## NbNaB$_4$ (P6/mmm, no. 191)
DFT-r2SCAN results
E$_{form}$: -0.42 eV per atom